Formula	Symmetry	Functional	Remark	Energy of mixing from ZnSe and MgSe in the F-43m structure [meV/atom]
Mg3ZnSe4	P-43m	PW91	doubtful: it includes the strain energy of another functional's geometry	10.31